Simulation summary

Ga2AlN3 [Imm2]
functional: RPA on RPBE's orbitals, for r²SCAN's lowest face
RPA surface energy: 2.13 J/m²